crystal, space group, functional, computed minimum direct band gap [eV]
LiSr2AgO4, P4/mmm, vdW-DF-C09, 0.606